Computed values

HSE gives fluorine replacing oxygen complexed with an interstitial hydrogen atom (F_O–H_i) in monoclinic hafnium(IV) oxide (O site with 3 Hf ligands, mean bond length 2.08 Å, net spin moment 1 μB when the charge is -1 and 0 μB when it is -2, metastable geometry at charge -2) (remark: one charge is never the lowest (negative U); one charge would lose its carrier to a band; such values missed their lab check) a relaxation energy in charge state -1, from the equilibrium geometry of charge state -2 of 0.83 eV, a SHR in charge state -1, from the geometry of charge state -2 of 23, an effective phonon energy at charge -1, -1/-2 configuration coordinate of 27 meV and an effective phonon energy at charge -2, -1/-2 configuration coordinate of 27 meV. DD-r²SCAN gives Se on Si's site next to a vacancy of Si in diamond cubic Si [Fd-3m] (net spin 1 μB at charge +1 and 2 μB at charge 0) (remark: the spin is unsure; such values missed their lab check) a relaxation energy in charge state +1, from the equilibrium geometry of charge state 0 of 0.19 eV, a SHR in charge state +1, from the geometry of charge state 0 of 14, an effective phonon energy at charge +1, +1/0 configuration coordinate of 14 meV, a relaxation energy in charge state 0, from the equilibrium geometry of charge state +1 of 0.23 eV, a SHR in charge state 0, from the geometry of charge state +1 of 16 and an effective phonon energy at charge 0, +1/0 configuration coordinate of 14 meV. DD-r²SCAN gives a zinc-on-gallium antisite defect (ZnGa) in monoclinic indium gallium zinc oxide [P2/m] (ordered cation arrangement, net magnetization 2 μB (q = +1), 1 μB (q = 0), local-minimum rather than ground-state structure for q = +1) (remark: from an extrapolated curve; such values missed their lab check) a relaxation energy in charge state +1, from the equilibrium geometry of charge state 0 of 0.81 eV and a SHR in charge state +1, from the geometry of charge state 0 of 26. r²SCAN gives interstitial Pt in alpha-quartz SiO2 [P3221] (net spin 1 μB at charge -1 and 0 μB at charge -2, in a metastable form at charge -1) (remark: one charge is never the lowest (negative U); such values missed their lab check) a relaxation energy in charge state -1, from the equilibrium geometry of charge state -2 of 0.91 eV, a SHR in charge state -1, from the geometry of charge state -2 of 40, an effective phonon energy at charge -1, -1/-2 configuration coordinate of 16 meV, a relaxation energy in charge state -2, from the equilibrium geometry of charge state -1 of 1.04 eV, a SHR in charge state -2, from the geometry of charge state -1 of 48 and an effective phonon energy at charge -2, -1/-2 configuration coordinate of 16 meV. HSE gives an interstitial cobalt atom (Co_i) in sapphire (aluminum(III) oxide) (net spin moment: 3 μB for charge +2, 2 μB for charge +1) (remark: such values missed their lab check) a relaxation energy in charge state +2, from the equilibrium geometry of charge state +1 of 1.25 eV, a SHR in charge state +2, from the geometry of charge state +1 of 15, an effective phonon energy at charge +2, +2/+1 configuration coordinate of 78 meV, a relaxation energy in charge state +1, from the equilibrium geometry of charge state +2 of 1.24 eV, a SHR in charge state +1, from the geometry of charge state +2 of 15 and an effective phonon energy at charge +1, +2/+1 configuration coordinate of 77 meV. DD-r²SCAN gives an interstitial iridium atom (Ir_i) in cubic gallium monoarsenide (net spin moment: 1 μB for charge +2, 2 μB for charge +1) (remark: the spin is unsure; such values missed their lab check) a relaxation energy in charge state +2, from the equilibrium geometry of charge state +1 of 0.10 eV, a SHR in charge state +2, from the geometry of charge state +1 of 6.6, an effective phonon energy at charge +2, +2/+1 configuration coordinate of 13 meV, a relaxation energy in charge state +1, from the equilibrium geometry of charge state +2 of 0.10 eV, a SHR in charge state +1, from the geometry of charge state +2 of 6.8 and an effective phonon energy at charge +1, +2/+1 configuration coordinate of 14 meV. DD-r²SCAN gives oxygen replacing carbon (OC) in 4H-carborundum [P63mc] (hexagonal C site, spin moment 0 μB in charge state +2 and 1 μB in charge state +1) (remark: such values missed their lab check) a relaxation energy in charge state +2, from the equilibrium geometry of charge state +1 of 0.78 eV, a SHR in charge state +2, from the geometry of charge state +1 of 19, an effective phonon energy at charge +2, +2/+1 configuration coordinate of 38 meV, a relaxation energy in charge state +1, from the equilibrium geometry of charge state +2 of 0.54 eV, a SHR in charge state +1, from the geometry of charge state +2 of 11 and an effective phonon energy at charge +1, +2/+1 configuration coordinate of 42 meV. r²SCAN gives cobalt replacing silicon (CoSi) in zinc-blende GeSi (chemically ordered alloy, total spin moment of 2 μ_B in the -1 charge state and 3 μ_B in the -2 charge state) (remark: such values missed their lab check) a relaxation energy in charge state -1, from the equilibrium geometry of charge state -2 of 0.06 eV, a SHR in charge state -1, from the geometry of charge state -2 of 4.5, an effective phonon energy at charge -1, -1/-2 configuration coordinate of 13 meV, a relaxation energy in charge state -2, from the equilibrium geometry of charge state -1 of 0.08 eV, a SHR in charge state -2, from the geometry of charge state -1 of 5.4 and an effective phonon energy at charge -2, -1/-2 configuration coordinate of 14 meV. r²SCAN predicts that palladium replacing silicon (PdSi) in beta-trisilicon tetranitride (net spin moment: 2 μB for charge -2, 1 μB for charge -3) (remark: such values missed their lab check) has a relaxation energy in charge state -2, from the equilibrium geometry of charge state -3 of 1.55 eV and a relaxation energy in charge state -3, from the equilibrium geometry of charge state -2 of 0.90 eV. DD-r²SCAN predicts that a nitrogen-on-gallium antisite defect (NGa) in wurtzite gallium mononitride [P63mc] (net spin moment: 1 μB for charge +3, 0 μB for charge +2) (remark: such values missed their lab check) has a relaxation energy in charge state +3, from the equilibrium geometry of charge state +2 of 0.70 eV, a SHR in charge state +3, from the geometry of charge state +2 of 17, an effective phonon energy at charge +3, +3/+2 configuration coordinate of 35 meV, a relaxation energy in charge state +2, from the equilibrium geometry of charge state +3 of 0.73 eV, a SHR in charge state +2, from the geometry of charge state +3 of 17 and an effective phonon energy at charge +2, +3/+2 configuration coordinate of 37 meV. HISS predicts that ruthenium replacing gallium (RuGa) in zinc-blende gallium monophosphide (net spin moment: 1 μB for charge 0, 2 μB for charge -1) (remark: the spin is unsure; such values missed their lab check) has a relaxation energy in charge state 0, from the equilibrium geometry of charge state -1 of 0.22 eV, a SHR in charge state 0, from the geometry of charge state -1 of 11, an effective phonon energy at charge 0, 0/-1 configuration coordinate of 19 meV, a relaxation energy in charge state -1, from the equilibrium geometry of charge state 0 of 0.22 eV, a SHR in charge state -1, from the geometry of charge state 0 of 11 and an effective phonon energy at charge -1, 0/-1 configuration coordinate of 19 meV. r²SCAN predicts that Fe on Ga's site in β-Ga2O3 [C2/m] (on the Ga site with 6 O neighbours at a mean 2.00 Å, net spin 4 μB at charge +1 and 5 μB at charge 0) (remark: the spin is unsure; from an extrapolated curve; such values missed their lab check) has a relaxation energy in charge state +1, from the equilibrium geometry of charge state 0 of 0.84 eV and a SHR in charge state +1, from the geometry of charge state 0 of 18. HSE predicts that a vacant lanthanum site (VLa) in hexagonal lanthanum sesquioxide (net spin moment: 1 μB for charge -2, 0 μB for charge -3) (remark: one charge is never the lowest (negative U); from an extrapolated curve; such values missed their lab check) has a relaxation energy in charge state -2, from the equilibrium geometry of charge state -3 of 1.18 eV and a SHR in charge state -2, from the geometry of charge state -3 of 45. HISS predicts that an interstitial zinc atom (Zn_i) in germanium-I (net spin moment: 0 μB for charge +2, 1 μB for charge +1) (remark: such values missed their lab check) has a relaxation energy in charge state +2, from the equilibrium geometry of charge state +1 of 0.01 eV, a SHR in charge state +2, from the geometry of charge state +1 of 0.67, an effective phonon energy at charge +2, +2/+1 configuration coordinate of 20 meV, a relaxation energy in charge state +1, from the equilibrium geometry of charge state +2 of 0.01 eV, a SHR in charge state +1, from the geometry of charge state +2 of 0.66 and an effective phonon energy at charge +1, +2/+1 configuration coordinate of 20 meV. DD-r²SCAN predicts that S on O's site in monoclinic ZrO2 [P21/c] (on the O site with 3 Zr neighbours at a mean 2.09 Å, net spin 0 μB at charge 0 and 1 μB at charge -1) (remark: such values missed their lab check) has a relaxation energy in charge state 0, from the equilibrium geometry of charge state -1 of 0.88 eV, a SHR in charge state 0, from the geometry of charge state -1 of 18, an effective phonon energy at charge 0, 0/-1 configuration coordinate of 40 meV and an effective phonon energy at charge -1, 0/-1 configuration coordinate of 35 meV.